Calculated properties

Calculations on Co3NiSi8 (Cmmm) with GGA-PBEsol yield a N(E) within ~0.4 eV of EF of 0.270 states/eV per atom.
With GGA-PBEsol, we obtain for a substitutional Cd impurity in In (Im-3m) (1-in-32 replacement) (remark: doubtful) a N(E) within ~0.4 eV of EF of 0.500 states/eV per atom.